Compound; Space group; System; Functional; Remark; Result
cubic NiP2; Pa-3; r2SCAN structure; r²SCAN + Boltzmann transport with a constant relaxation time; "this method missed its lab check on Hall coefficients for a constant mean free path; its Fermi surface is small, so slight doping could change this greatly; it has a gap, or nearly one, in some functional, so may be no metal"; low-field ordinary Hall constant at 295 K (positive if hole-like) 426 ×10⁻¹⁰ m³/C
borophosphosilicate glass with three B and two P to 14 Si (modelled as Si28B6P4O75); -; reaction P-O + H2 → P-H + H-O of one molecule with one P-O bond, at one 1.57 Å bond picked as typical, with the attacked P bonded to 4 O, and the leaving O to 1 P and 1 Si at an angle of 128° to the bond; transition-state theory on r²SCAN+rVV10; "not checked against measurements; the glass is a bond-switching model; the highest of 2 saddles; the H passes by way of another atom; a higher saddle may lie on the way; no tunnelling or back reaction"; log₁₀ A (pre-exponential factor A in s⁻¹, with zero-point correction, 900 °C) 10.4
5-layer stack of WS2 in AbA CaC BcB CbC BaB stacking; -; sites labeled bottom to top, uppercase for anions and lowercase for cations; DFT (LDA); not checked against measurements; "cell parameter a (kept at the isolated-layer value) 3.131 angstrom; electrostatic potential offset between vacuum plateaus (top minus bottom) 78.6 mV; perpendicular 2D polarization P⊥ (positive from bottom to top) 0.696 pC/m"
indium gallium zinc oxide; R3m, rhombohedral; Ca on the Ga site, ordered host, defect charge -1, defect density 1E20/cm³, carrier scattering of phonons omitted, direction-averaged; PBEsol (partly with r²SCAN force constants) + T-matrix and Boltzmann transport; "the same calculation in r2SCAN missed its lab check on dopants that give free carriers; the defect's scattering is probably a little low; the real, disordered material conducts heat much less well; probably a little high, from the phonon mesh"; "reduction in lattice thermal conductivity at room temperature 10 %; defect-induced thermal resistivity at room temperature 4.9 m K/kW"
cuprite cuprous oxide; -; interstitial Na, in the lowest-lying minimum on its diffusion path; DFT-r2SCAN; not checked against measurements; "Ω_rel for q = +1 with EF at the valence-band maximum 0.1 Å³; relaxation volume in charge state +1 with the Fermi level at the conduction band minimum 3.0 Å³"
H out-diffusion at the Ru(10-10) surface; -; initial state: most stable subsurface site down to 2.15 Å, final state: most stable surface site, 1.4 H atoms nm⁻²; rev-vdW-DF2; -; "overall barrier height excluding zero-point energy 0.13 eV; ZPE correction to the activation energy 0.03 eV; attempt frequency ν0 (T = 300 °C) 9e+12 s⁻¹"
breaking of the Ge-O bond in a cluster model of GeO2, GeF3-OGe(OH)3, by HF with H3O⁺ participation in the aqueous phase; -; reactants plus 3 explicit H2O, preformed etchant complex conc. 1 M, associative mechanism; ωB97M-V/SMD//B3LYP-D4; this method missed its lab check; ΔGPC relative to isolated reactants (T = 25 °C) -39.3 kJ/mol
Rh(acac)3 adsorbed on hydroxylated α-Al2O3(0001), with 15.3 bridging OH per nm²; -; coverage 0.73 per nm², intact; r²SCAN+rVV10; not checked against measurements; adsorption energy (negative if bound) -0.91 eV
gas-phase dissociative ionization e⁻ + SH(OMe) → SH + OCH3⁺ (rearranged) + 2 e⁻; -; -; CCSD(T)//ωB97X-D3(BJ); not checked against measurements; thermodynamic threshold (T = 0 K) 9.68 eV
elementary step CH3N(CH3)CHCH(CH3)O* + * → CH3N(CH2)CHCH(CH3)O* + H* on NiSi2(111) with Si termination; -; -; rev-vdW-DF2; not checked against measurements; reaction energy with each species adsorbed separately -0.25 eV
hydroxylated monoclinic HfO2(-111) surface (2.3 terminal OH/nm², 2.3 bridging OH/nm²); -; "surface Hf atom (bonded to 6 O, and to O of the adsorbate; 1.8 Å below the adsorbate-free surface's top heavy atom) beside intact adsorbed BuPO3H2, surface coverage 0.76 nm⁻²"; r²SCAN on r²SCAN+rVV10 geometries; at best metastable, as a reacted form is lower; "Bader effective charge of hafnium in the ground state 2.69 e; Q_Bader of Hf (final state, incl. core-hole charge) 2.84 e"
amorphous indium gallium zinc oxide with an atomic ratio of In:Ga:Zn = 3:1:2; -; "Ga atom (neighbours O at 1.83, 1.86 and 1.93 Å; H at 1.58 Å; nearest metal Zn at 2.98 Å; 1.58 Å from the defect) at interstitial H (charge -1; as H on metal; nearest metals Ga at 1.6 Å, In at 2.2 Å, Zn at 3.2 Å, Zn at 3.3 Å and Zn at 3.3 Å)"; LAK ΔSCF on r²SCAN geometries; "not checked against measurements; a learned potential made the glass; usually not the lowest form at this charge; without the cell's charged background, about 0.2 eV higher per unit of positive charge"; ΔBE(Ga 2p) relative to the Ga mean in the defect-free film -0.32 eV
beta-silicon nitride; -; interstitial Au, charge -2, spin 1/2, about Cs symmetry, nucleus: Si with 4 N at 1.68 to 1.74 Å, 5.54 Å from the atom with the most spin; r²SCAN on HSE06 geometries; "this charge is never the stable one; the isotropic part lacks core polarization"; "isotropic ²⁹Si hyperfine parameter A_iso -22.1 MHz; anisotropic HF interaction constant b for ²⁹Si (defined by A∥ = a + 2b) -1.12 MHz"
H-terminated Si(001)-(2×1) except at the reaction site; -; "reaction SiH2CH3* + H* → SiH2* + CH4(g) (elimination from an adsorbed fragment; the group's CH3 leaves with the other site's H) at neighbouring atoms of two dimers in one row (Si-SiH2CH3 and Si-H), lateral cell area of 2.36 nm²"; RPBE//r²SCAN+rVV10; not checked against measurements; reaction energy to the separated products at the best site found 0.67 eV
reactant complex of the gas-phase abstraction Ir(EtCp)(cod) + OH → Ir(cyclo[C(CHCH3)CHCHCHCH])(cod) + H2O; -; "doublet; cod: 1,5-cyclooctadiene"; ωB97M-V//ωB97X-D3(BJ); not checked against measurements; H_rel (298 K, separated reactants as zero) -89.8 kJ/mol
the reaction MoO(OH)I2* + H* → MoOI2* + H2O* on Mo(321); -; -; RPBE//rev-vdW-DF2; "this method puts whole depositions too far uphill; a bond is so stretched that an adsorbate may be little more than its pieces"; reaction energy with each species adsorbed separately 0.92 eV
the gas-phase dissociative electron attachment e⁻ + IrCp(CO)(PH3) → IrCp(PH3)⁻ + CO; -; -; PBE0-D3(BJ)//ωB97X-D3(BJ); not checked against measurements; thermodynamic threshold (T = 0 K) 2.35 eV
pristine RuAl(110); -; "surface Al atom (bonded to 6 Ru and 4 Al, and to Pt of the adsorbate; 0.2 Å below the adsorbate-free surface's top heavy atom; one of 2 alike) beside intact adsorbed Pt(MeCp)Me3, surface coverage 1.00 nm⁻²"; RPBE ΔSCF on r²SCAN+rVV10 geometries; "its lab check passed, but had no case like this; partly dissociated, with a bond stretched by over 18%; its calibration, in a metal, may not carry over; at best metastable, as a reacted form is lower"; EB(Al 2p3/2) (EF = 0, calibrated to one experimental line) 71.89 eV
reaction ZrH2Cl(g) + e⁻ → ZrH2⁺(g) + Cl(g) + 2e⁻; -; -; B2GP-PLYP-D3(BJ)//ωB97X-D3(BJ); "not checked against measurements; a structure keeps a stray imaginary mode"; thermodynamic threshold (T = 0 K) 12.35 eV
zinc oxide; -; Ti on the Zn site; DFT-r2SCAN; -; "nearest-neighbour Ti–O distance, charge state +2 1.84 angstrom; distance of the Ti atom from the lattice site, charge +2 0.02 angstrom"
reaction Al(CH3CH(CH2)CH3)3* → Al(CH3CH(CH2)CH3)2* + CH3CH(CH2)CH3* on Al-terminated θ-CuAl2(001) precovered with 2.7 CH3CH(CH2)CH3 per nm²; -; lateral cell area: 1.83 nm²; harmonic transition-state theory on optB88-vdW//rev-vdW-DF2; "the same calculation in rev-vdW-DF2 missed its lab check on clean surfaces' barriers; the layer rearranges into a higher form than its reference, and a lower one may exist; it may split as it lands; the search may have missed a lower arrangement of the layer; no saddle, as the path falls straight to the products; may be too fast, as any rise to the separated fragments isn't counted"; "log₁₀ of the forward rate constant kf (s⁻¹) at 200 °C 10.6; log₁₀ of the forward rate constant kf (s⁻¹) at 300 °C 11.0; log₁₀ of the forward rate constant kf (s⁻¹) at 400 °C 11.3"
SiO2 (amorphous, Si:OH = 6:1, model formula Si36O75H6); -; one Xe atom, diffusion bottleneck of a single cell, in an Si12O12 ring, centered 2.36 Å from the closest atom of the guest-free glass, closest contact d(Xe–O) = 2.89 Å; rev-vdW-DF2 on r²SCAN+rVV10 geometries; "not checked against measurements; the glass is a bond-switching model"; "overall permeation barrier along the optimal minimum-energy path (MEP) through the glass, referenced to the isolated gas species 1.29 eV; overall diffusion barrier along the optimal minimum-energy path (MEP) through the glass, referenced to the lowest-energy site 1.67 eV"
C; Fd-3m; interstitial C next to interstitial C, charge -1, spin 1/2, about C1 symmetry, nucleus: C with 4 C at 1.50 to 1.55 Å, 2.54 Å from the atom with the most spin; r²SCAN on HSE06 geometries; -; Voronoi spin population of the atom 0.023 electrons
gas-phase reaction Mo(NtBu)2H2 → Mo(NtBu)2H + H; -; -; PBE0-D3(BJ); not checked against measurements; "BDE_298 292.6 kJ/mol; ΔrS(298 K, 1 bar) 124 J/(mol K)"